Computed values

Within r2SCAN on r2SCAN+rVV10 geometries, a Cl atom (in Cl3Hf; bonded to Hf, and to Hf of the surface; accepting an H bond from N) of the adsorbed product of the step N-H* + HfCl4 → N-HfCl3* + HCl on aminated monoclinic HfO2(001), with 3.8 bridging NH2 and 3.8 bridging OH per nm² (coverage 0.95 per nm²) (remark: the surface is metastable, as it has a lower form; the product may have lower forms) is found to have a Bader charge of Cl (ground state) of -0.69 e, a Bader charge of Cl (with the core hole, counting its charge) of 0.03 e and an adsorbate's gain of Bader electrons with the core hole (which overstates the charge transfer) of 0.23.

Within PBEsol ΔSCF on r2SCAN+rVV10 geometries, a C atom (bonded to 3 H and C; one of 2 alike) of intact adsorbed iPrOH on clean (0001)-oriented α-Al2O3 surface (at a coverage of 0.73/nm²) is found to have a core-level C 1s binding energy (from the vacuum level of the adsorbate-free surface, calibrated to one measured line) of 290.40 eV.

An interstitial silver atom in alpha-GaN (most favourable atomic arrangement for each defect charge) was studied in DD-r2SCAN (remark: not checked against measurements), where its lowest principal value of the elastic dipole (positive if it expands the crystal) (charge +2, Fermi level at the valence band top) equals 25.8 eV, its middle principal value of the elastic dipole (positive if it expands the crystal) (charge +2, Fermi level at the valence band top) equals 25.9 eV and its highest principal value of the elastic dipole (positive if it expands the crystal) (charge +2, Fermi level at the valence band top) equals 27.0 eV.

The reaction CH3* + H* → CH2* + H2(g) (elimination from an adsorbed fragment; the group's H leaves with the other site's H) at two neighbouring top atoms (C-CH3 and C-H) on otherwise H-covered 4H-SiC(000-1) (0.98 nm² cell) was studied in r2SCAN+rVV10 (remark: not checked against measurements), where its reaction energy (to the separated products) equals 3.95 eV, its reaction energy (to the adsorbed products, before desorption) equals 3.88 eV and its desorption energy of the gaseous product equals 0.07 eV.

Within B2GP-PLYP-D3(BJ)//ωB97X-D3(BJ), the gas-phase dissociative electron attachment e⁻ + SiMe3(NEtMe) → SiMe3 + NEtMe⁻ (remark: not checked against measurements) is found to have a thermochemical threshold energy at 0 K of 3.44 eV.

dissociation of adsorbed CH3CH(CH3)NCCH3 into CH3C(CH3)NCCH3* and H* on Si-terminated CoSi2(111) was studied in harmonic transition-state theory on rev-vdW-DF2 (remark: this method missed its lab check on barriers), where its log10 of the forward rate constant in s⁻¹ (200 °C) equals 1.0, its log10 of the forward rate constant in s⁻¹ (300 °C) equals 3.0, its log10 of the forward rate constant in s⁻¹ (400 °C) equals 4.4 and its log10 of the backward rate constant in s⁻¹ (300 °C, per site at unit coverages) equals 6.9.

Within r2SCAN-D4//ωB97X-D3(BJ), the gas-phase electron-impact dissociative ionization SBr + e⁻ → Br⁺ + S + 2e⁻ (remark: not checked against measurements) is found to have a thermochemical threshold energy at 0 K of 14.50 eV.

Within DFT-r2SCAN, S substituting for Mo at the coincidence interface of tetragonal MoSi2(110) with N-terminated wurtzite AlN(000-1) (substitutional at the most loosely packed Mo site, 0.71 nm² per solute, 4:9 supercell matching, rotation 0.1°, in-plane strain in AlN of -2.8% and -3.1%) (remark: not checked against measurements; an idealized interface, with no sites tried inside the AlN; the solute relaxes over 1 Å off that site) is found to have a segregation energy from a substitutional site in bulk MoSi2 (negative if bound) of -3.03 eV.

Within r2SCAN molecular dynamics, the O recoil in SiO2 (alpha-quartz lattice, 180-atom simulation box at 0 K, [0.1 0.09 -0.19 1] recoil from a site 2-fold coordinated by Si, 54° off head-on with a bonded neighbor, Si atom 1.0 Å along and 1.3 Å off the launch line) (remark: this method missed its lab check in oxides; from the kinematics of one head-on collision with a free atom) is found to have a minimum Xe ion energy to give the threshold recoil (for any lasting damage) of 38.7 eV and a minimum electron energy to give the threshold recoil (for any lasting damage) of 99.7 keV.

Within r2SCAN+rVV10, ZrO2 in the tetragonal P42/nmc structure with Ga replacing 6.25% of the cations, charge-balanced by vacancies on 1.56% of the O sites (in-plane lattice fixed to the polar phase's (111) plane at 0% biaxial strain, most stable orientation of this phase, one Zr30Ga2O63 special quasirandom structure) is found to have a mean Bader charge of Ga of 1.98 e, a mean Bader charge of Zr of 2.69 e and a mean Bader charge of O of -1.34 e.

A vacancy of Ge in diamond-cubic Ge (Fd-3m) (at the measured lattice, charge -2, spin 1, about C3v symmetry, nucleus: Ge with 3 Ge at 2.49 to 2.51 Å, with the most spin, mean of 3 alike) was studied in PBEsol on HSE06 geometries (remark: the ground state is unsure; probably depends on the cell's size; sensitive to the k-mesh; the isotropic part lacks core polarization), where its isotropic ⁷³Ge hyperfine coupling a equals -65.2 MHz and its axial ⁷³Ge hyperfine coupling b (A∥ = a + 2b) equals -2.96 MHz.

the reaction Ir(EtCp)(cod)* → Ir(cyclo[CCH2CH2CHCHCH2CH2CH])(EtCp)* + H* on Ir(111) precovered with 5.6 NH per nm² (1.61 nm² cell, cod: 1,5-cyclooctadiene) was studied in rev-vdW-DF2 (remark: this method missed its lab check on clean surfaces' barriers; the layer has a lower arrangement that the search missed; the layer rearranges into a higher form than its reference, and a lower one may exist; the search may have missed a lower arrangement of the layer; any barrier to entering the layer is left out), where its energy of the transition state relative to the gas-phase reactant equals 0.21 eV.

the gas-phase electron-impact dissociative ionization Ta(CF3)Cl4 + e⁻ → Ta(CF3)Cl3⁺ (rearranged) + Cl + 2e⁻ was studied in r2SCAN-D4//ωB97X-D3(BJ) (remark: not checked against measurements), where its thermochemical threshold energy at 0 K equals 10.54 eV.

Arsenic on the yttrium site in YAl3N4 (Cm) (chemically ordered alloy) was studied in DFT-r2SCAN (remark: this charge state isn't settled), where its distance from the As atom to its nearest neighbour, N (charge +2) equals 1.79 Å, its displacement of the As atom from the lattice site (charge +2) equals 0.03 Å, its distance from the As atom to its nearest neighbour, N (charge +1) equals 1.85 Å, its displacement of the As atom from the lattice site (charge +1) equals 0.07 Å, its distance from the As atom to its nearest neighbour, N (charge 0) equals 1.86 Å and its displacement of the As atom from the lattice site (charge 0) equals 0.10 Å.

Within HSE06 on r2SCAN+rVV10 geometries, vacancy-compensated Co-doped ZrO2 in the antipolar Pbca structure, 3.12% Co on cation sites, 1.56% V_O on O sites (zero stress, one Zr31CoO63 special quasirandom structure (SQS)) (remark: not checked against measurements) is found to have an energy relative to the polar Pca21 phase of -4.4 meV per formula unit.

a near-interface N dangling bond back-bonded to two Si for Si3N4 on polar Al0.25Ga0.75N faces (1.8 Å into the amorphous Si3N4 from interface 2, the N face, (000-1), of Al0.25Ga0.75N against Si3N4, total charge 0, reaction: among the atoms of N• + H2, a step that breaks N-H and N-H and forms N-Si, N-H and Si-H) was studied in RPBE (remark: one path at one site in one model; not checked against measurements), where its energy of the initial state relative to the neutral dangling bond alone and H2 in the gas equals -1.46 eV and its reaction energy from separated reactants to separated products equals 0.16 eV.

Within HSE06-D3(BJ)//r2SCAN+rVV10 with a ωB97M-V cluster correction, the reaction SnCl4(g) → SnCl3* + Cl* (dissociative adsorption) at two bonded surface atoms (bare Si and bare Si) on otherwise H-terminated Si(110) (in-plane supercell area 1.25 nm²) (remark: not checked against measurements) is found to have a reaction energy (from the separated reactants to the product) of -3.31 eV.

Within DFT-HSE06, O vacancy with added S near the amorphous Al2O3/amorphous InGaZnO4 interface (at a depth of 0.7 Å in amorphous InGaZnO4 from interface 2) (remark: one site in one model; a metastable level; a nearby site is lower; a lower state of another sort isn't counted; includes a wider rearrangement of the stack; an unsure charge correction; this method missed its lab check) is found to have a transition level above valence band of amorphous InGaZnO4 (+3/+2) of 1.31 eV.

Within HSE06 + a hydrogenic model with r2SCAN's band mass, silicon on the aluminum site in zinc-blende AlAs (F-43m) (remark: this method missed its lab check) is found to have a transition level above valence band (+1/0) of 2.05 eV and a transition level below conduction band (+1/0) of 0.04 eV. Experimentally, AlAs (F-43m) has a defect level below the conduction band of 0.07 eV (for Si, donor) and a defect level below the conduction band of 0.07 eV (for Si, donor, approximate).

Zirconium on the germanium site in alpha-quartz GeO2 (under the most favourable growth conditions for the dopant, Δμ_Zr = -6.26 eV and Δμ_Ge = 0 eV relative to the elemental phases) was studied in r2SCAN with HSE06 band edges + a polaron self-interaction correction (remark: not checked against measurements), where its formation energy with Fermi level at valence band top (charge +1) equals 0.48 eV.

the gas-phase dissociative ionization e⁻ + Hacac → CH3C(CH)OH + CH3CO⁺ + 2 e⁻ (parent molecule: acetylacetone (enol)) was studied in r2SCAN-D4//ωB97X-D3(BJ), where its thermochemical threshold energy at 0 K equals 11.67 eV.

Within PBE0-D3(BJ)//ωB97X-D3(BJ), the gas-phase dissociative ionization e⁻ + Y(OMe)2 → Y(OMe) + OCH3⁺ (rearranged) + 2 e⁻ (remark: not checked against measurements) is found to have a thermochemical threshold energy at 0 K of 11.78 eV.

SrPdGa3 (Cmcm) (DFT-r2SCAN optimised structure, c0 < a0 < b0) was studied in DFT-PBEsol, where its ballistic conductance per area (across the (001) plane) equals 0.388 ×10¹⁵ S/m², its ballistic conductance per area (across the (100) plane) equals 0.379 ×10¹⁵ S/m², its ballistic conductance per area (across the (010) plane) equals 0.306 ×10¹⁵ S/m², its ballistic conductance per area (across the (110) plane) equals 0.370 ×10¹⁵ S/m², its ballistic conductance per area (across the (101) plane) equals 0.386 ×10¹⁵ S/m² and its ballistic conductance per area (across the (011) plane) equals 0.379 ×10¹⁵ S/m².

Cu-Al divacancy in CuAl2 (I4/mcm) was studied in RPBE (remark: the same calculation in r2SCAN missed its lab check on diffusion in compounds; a lower path may exist), where its migration barrier (in the basal plane) equals 0.66 eV and its activation energy of diffusion, formation plus migration (in the basal plane, stoichiometric crystal at 300 °C) equals 2.53 eV.

The etch step HBr(g) → Br (on 1 Ga) + H (on 1 O) (HBr splitting its H-Br bond, starting over Ga and O) on fluorinated β-Ga2O3(010), with 2.9 terminal F and 8.7 bridging F per nm² (A_cell = 1.37 nm²) was studied in HSE06-D3(BJ)//r2SCAN+rVV10 (remark: the surface is metastable, as it has a lower form), where its calculated gap of the thin slab with its surface states (before the step) equals 4.51 eV, its highest occupied level of the slab (before the step, relative to vacuum) equals -9.85 eV, its lowest unoccupied level of the slab (before the step, relative to vacuum) equals -5.34 eV, its calculated gap of the thin slab with its surface states (at the transition state) equals 3.77 eV and its calculated gap of the thin slab with its surface states (with the products adsorbed) equals 3.02 eV.

Within r2SCAN+rVV10, a surface Cu atom (bonded to 9 Cu, and to O of the adsorbate; level with the adsorbate-free surface's top heavy atom; one of 3 alike) beside intact adsorbed OH on adsorbate-free Cu(111) (at a coverage of 1.14/nm²) is found to have a shortest bond length Cu-Cu of 2.46 Å, a longest bond length Cu-Cu of 2.68 Å and a bond length Cu-O (to the adsorbate) of 2.00 Å.

Within DFT-PBEsol, 5-atom magnesium cluster on the (110) surface of tungsten (not reacted with the substrate) (remark: the same calculation in r2SCAN+rVV10 missed its lab check) is found to have an energy of the heaped or upright form less the flat-lying form of 1.46 eV.

an isolated pair of neutral As and Sb atoms (lowest electronic state found, head-on collision, by centre-of-mass energy) was studied in scalar-relativistic Hartree-Fock (remark: not checked against measurements), where its distance of closest approach (at 1000 eV) equals 0.662 Å and its distance of closest approach (at 3000 eV) equals 0.4686 Å.

Within transition-state theory on HSE06-D3(BJ)//r2SCAN+rVV10, tetrakis(dimethylamido)molybdenum adsorbed on Cu2O(100) with 5.6 bridging OH/nm² (model of native copper oxide) (in-plane cell area 1.43 nm²) (remark: not checked against measurements) is found to have a Arrhenius activation energy of molecular desorption (250 °C) of 1.17 eV, a log10 of the rate constant of molecular desorption in s⁻¹ (150 °C) of 4.1, a log10 of the rate constant of molecular desorption in s⁻¹ (250 °C) of 6.8, a log10 of the rate constant of molecular desorption in s⁻¹ (350 °C) of 8.6 and a log10 of the rate constant of molecular desorption in s⁻¹ (450 °C) of 9.9.

an isolated pair of neutral Zn and La atoms (lowest electronic state found, relative to the separate atoms) was studied in scalar-relativistic Hartree-Fock (remark: not checked against measurements), where its interaction energy (0.3 Å apart) equals 9999.5 eV, its interaction energy (0.35 Å apart) equals 6750.2 eV, its interaction energy (0.4 Å apart) equals 4700.9 eV, its interaction energy (0.45 Å apart) equals 3290.8 eV, its interaction energy (0.5 Å apart) equals 2366.9 eV and its interaction energy (0.6 Å apart) equals 1320.4 eV.

Within RPBE//rev-vdW-DF2, the step with initial state cyclo[C(C(CH2)2)CCHC(CH3)CHCH]* and final state cyclo[C(C(CH)(CH2))CCHC(CH3)CHCH]* + H* on Ru (10-15) is found to have an activation barrier from the adsorbed reactant of 0.46 eV.

Gadolinium on the tungsten site in WO3 (P2_1/c) was studied in DFT-r2SCAN (remark: this charge state isn't settled), where its Bader charge of the Gd atom (defect charge -1) equals 2.29 e and its Bader charge of the Gd atom (defect charge -3) equals 2.27 e.